Crystal	System	Functional	Remark	O K-edge absorption centroid shift relative to the same atom without the defect, averaged over the 6 sites coordinated by 2 In and 1 Ga [eV]	Shift of the centroid of the O K-edge absorption (relative to the same atom without the defect, mean over the 8 sites where it's bonded to 2 In, 1 Ga and 1 Zn) [eV]	O K-edge absorption centroid shift relative to the same atom without the defect, averaged over the 3 sites coordinated by 2 In and 2 Zn [eV]	O K-edge absorption centroid shift relative to the same atom without the defect, averaged over the 3 sites coordinated by 3 In and 1 Ga [eV]	O K-edge absorption centroid shift relative to the same atom without the defect, averaged over the 4 sites coordinated by 1 In and 2 Ga [eV]	Shift of the centroid of the O K-edge absorption (relative to the same atom without the defect, mean over the 7 sites where it's bonded to 1 In, 1 Ga and 1 Zn) [eV]
a-InGaZnO4	O atom (of those within 4 Å) whose 1s level changes most at an O vacancy (charge 0)	r²SCAN with a full core hole	such values missed their lab check; a learned potential made the glass; some sites may ionize in a larger cell; some sites include a lasting rearrangement of the glass	0.12	0.03	-0.06	-0.12	0.01	-0.05